{"formula": "La5AuSn2", "sg": "Pbam", "xc": "r2SCAN", "plasma energy [eV]": 1.53, "r.m.s. Fermi speed [×10⁵ m/s]": 2.26, "figure of merit ρ_0λ [×10⁻¹⁶ Ω m²]": 51.3, "smallest principal plasma frequency [eV]": 1.27, "largest principal value of ω_p [eV]": 1.92, "product of resistivity and electron mean free path along the most favourable axis [×10⁻¹⁶ Ω m²]": 36.4}
{"formula": "HfNbB4", "sg": "Immm", "xc": "r2SCAN", "plasma energy [eV]": 6.63, "r.m.s. Fermi speed [×10⁵ m/s]": 8.21, "figure of merit ρ_0λ [×10⁻¹⁶ Ω m²]": 9.79, "smallest principal plasma frequency [eV]": 6.11, "largest principal value of ω_p [eV]": 7.00, "product of resistivity and electron mean free path along the most favourable axis [×10⁻¹⁶ Ω m²]": 9.10}
{"formula": "FeCo2Al8", "sg": "Immm", "xc": "r2SCAN", "plasma energy [eV]": 2.79, "r.m.s. Fermi speed [×10⁵ m/s]": 4.69, "figure of merit ρ_0λ [×10⁻¹⁶ Ω m²]": 31.5, "smallest principal plasma frequency [eV]": 2.13, "largest principal value of ω_p [eV]": 3.75, "product of resistivity and electron mean free path along the most favourable axis [×10⁻¹⁶ Ω m²]": 18.4}
{"formula": "YZn10Ga2", "sg": "Fmmm", "xc": "r2SCAN", "plasma energy [eV]": 5.47, "r.m.s. Fermi speed [×10⁵ m/s]": 8.34, "figure of merit ρ_0λ [×10⁻¹⁶ Ω m²]": 14.9, "smallest principal plasma frequency [eV]": 4.88, "largest principal value of ω_p [eV]": 6.44, "product of resistivity and electron mean free path along the most favourable axis [×10⁻¹⁶ Ω m²]": 11.7}
{"formula": "YbRuRhGe2", "sg": "I-4m2", "xc": "r2SCAN", "plasma energy [eV]": 3.65, "r.m.s. Fermi speed [×10⁵ m/s]": 3.47, "figure of merit ρ_0λ [×10⁻¹⁶ Ω m²]": 15.3, "smallest principal plasma frequency [eV]": 3.39, "largest principal value of ω_p [eV]": 4.12, "product of resistivity and electron mean free path along the most favourable axis [×10⁻¹⁶ Ω m²]": 12.0}
{"formula": "Y2Pd4GaGe3", "sg": "P-4m2", "xc": "r2SCAN", "plasma energy [eV]": 4.82, "r.m.s. Fermi speed [×10⁵ m/s]": 5.74, "figure of merit ρ_0λ [×10⁻¹⁶ Ω m²]": 12.8, "smallest principal plasma frequency [eV]": 3.87, "largest principal value of ω_p [eV]": 5.23, "product of resistivity and electron mean free path along the most favourable axis [×10⁻¹⁶ Ω m²]": 10.9}
{"formula": "Mg2PdZn3", "sg": "R-3m", "xc": "r2SCAN", "plasma energy [eV]": 6.38, "r.m.s. Fermi speed [×10⁵ m/s]": 9.81, "figure of merit ρ_0λ [×10⁻¹⁶ Ω m²]": 12.6, "smallest principal plasma frequency [eV]": 5.84, "largest principal value of ω_p [eV]": 6.64, "product of resistivity and electron mean free path along the most favourable axis [×10⁻¹⁶ Ω m²]": 11.5}
{"formula": "CaAgIn6", "sg": "Cmmm", "xc": "r2SCAN", "plasma energy [eV]": 6.15, "r.m.s. Fermi speed [×10⁵ m/s]": 9.76, "figure of merit ρ_0λ [×10⁻¹⁶ Ω m²]": 13.5, "smallest principal plasma frequency [eV]": 6.02, "largest principal value of ω_p [eV]": 6.25, "product of resistivity and electron mean free path along the most favourable axis [×10⁻¹⁶ Ω m²]": 12.8}
{"formula": "Ir2HfIn", "sg": "I4/mmm", "xc": "r2SCAN", "plasma energy [eV]": 5.40, "r.m.s. Fermi speed [×10⁵ m/s]": 9.45, "figure of merit ρ_0λ [×10⁻¹⁶ Ω m²]": 16.0, "smallest principal plasma frequency [eV]": 2.41, "largest principal value of ω_p [eV]": 8.71, "product of resistivity and electron mean free path along the most favourable axis [×10⁻¹⁶ Ω m²]": 6.24}
{"formula": "Hf2Pd4In3", "sg": "P-3m1", "xc": "r2SCAN", "plasma energy [eV]": 3.31, "r.m.s. Fermi speed [×10⁵ m/s]": 4.01, "figure of merit ρ_0λ [×10⁻¹⁶ Ω m²]": 19.8, "smallest principal plasma frequency [eV]": 3.00, "largest principal value of ω_p [eV]": 3.45, "product of resistivity and electron mean free path along the most favourable axis [×10⁻¹⁶ Ω m²]": 18.1}
{"formula": "HoFe2B2", "sg": "I4/mmm", "xc": "r2SCAN", "plasma energy [eV]": 3.95, "r.m.s. Fermi speed [×10⁵ m/s]": 4.99, "figure of merit ρ_0λ [×10⁻¹⁶ Ω m²]": 17.4, "smallest principal plasma frequency [eV]": 3.51, "largest principal value of ω_p [eV]": 4.70, "product of resistivity and electron mean free path along the most favourable axis [×10⁻¹⁶ Ω m²]": 14.1}
{"formula": "CaSc6Se8", "sg": "Fm-3m", "xc": "r2SCAN", "plasma energy [eV]": 3.97, "r.m.s. Fermi speed [×10⁵ m/s]": 6.03, "figure of merit ρ_0λ [×10⁻¹⁶ Ω m²]": 19.8}
{"formula": "Ca2IrO4", "sg": "P-62m", "xc": "r2SCAN", "plasma energy [eV]": 0.67, "r.m.s. Fermi speed [×10⁵ m/s]": 1.19, "figure of merit ρ_0λ [×10⁻¹⁶ Ω m²]": 143, "smallest principal plasma frequency [eV]": 0.28, "largest principal value of ω_p [eV]": 1.10, "product of resistivity and electron mean free path along the most favourable axis [×10⁻¹⁶ Ω m²]": 56.0}
{"formula": "Ba3Mg2Ag7", "sg": "R-3m", "xc": "r2SCAN", "plasma energy [eV]": 3.31, "r.m.s. Fermi speed [×10⁵ m/s]": 5.17, "figure of merit ρ_0λ [×10⁻¹⁶ Ω m²]": 25.4, "smallest principal plasma frequency [eV]": 3.09, "largest principal value of ω_p [eV]": 3.41, "product of resistivity and electron mean free path along the most favourable axis [×10⁻¹⁶ Ω m²]": 24.9}
{"formula": "HfInH", "sg": "P-6m2", "xc": "r2SCAN", "plasma energy [eV]": 5.03, "r.m.s. Fermi speed [×10⁵ m/s]": 7.60, "figure of merit ρ_0λ [×10⁻¹⁶ Ω m²]": 15.9, "smallest principal plasma frequency [eV]": 4.45, "largest principal value of ω_p [eV]": 5.29, "product of resistivity and electron mean free path along the most favourable axis [×10⁻¹⁶ Ω m²]": 15.2}
{"formula": "Ag2Zn7Ga2", "sg": "C2/m", "xc": "r2SCAN", "plasma energy [eV]": 6.91, "r.m.s. Fermi speed [×10⁵ m/s]": 10.8, "figure of merit ρ_0λ [×10⁻¹⁶ Ω m²]": 11.9, "smallest principal plasma frequency [eV]": 6.26, "largest principal value of ω_p [eV]": 8.02, "product of resistivity and electron mean free path along the most favourable axis [×10⁻¹⁶ Ω m²]": 9.08}